Calculated properties

With r2SCAN meta-GGA, we obtain for NbWCO (space group Pmma) a volume per atom of 11 A^3/atom.